wurtzite CdSe in P63mc, -2% uniaxial strain along [0001] | PBEsol (remark: without LO-TO splitting) | top zone-centre optical mode: 190 1/cm
Ag2GaAlS4 in I-4, +1.6% biaxial strain in the (001) plane | PET-OMAD-S (machine-learned potential) (remark: without LO-TO splitting) | top zone-centre optical mode: 421 1/cm
AlC₂N in #25 | PBEsol (remark: without LO-TO splitting) | top zone-centre optical mode: 1014 1/cm
ZrGeSi₂O₈ in #5 | rigid-ion Morse (force field) (remark: without LO-TO splitting) | top zone-centre optical mode: 1051 1/cm
NaSrIn₃P₄ in #215 | PBE (remark: without LO-TO splitting) | top zone-centre optical mode: 346 1/cm
Al4PAs3 in Cm, -0.75% biaxial strain in the (001) plane | PBEsol (remark: without LO-TO splitting) | top zone-centre optical mode: 410 1/cm
MoSi₃C₄ in #156 | PBEsol (remark: without LO-TO splitting) | top zone-centre optical mode: 820 1/cm
Co4B3 in C2/c | PET-OMat-S (machine-learned potential) (remark: without LO-TO splitting) | top zone-centre optical mode: 721 1/cm
α2-trititanium aluminide, -0.75% biaxial strain in the (0001) plane | r2SCAN (remark: without LO-TO splitting) | top zone-centre optical mode: 328 1/cm
Ni3Si in Pm-3m | PBE (remark: without LO-TO splitting) | top zone-centre optical mode: 348 1/cm
InAlO₃ in #194, +0.5% uniaxial strain along [0001] | PBEsol (remark: without LO-TO splitting) | top zone-centre optical mode: 751 1/cm
LiCdPO₄ in #82, +0.8% biaxial strain in the (110) plane | PBE (remark: without LO-TO splitting) | top zone-centre optical mode: 963 1/cm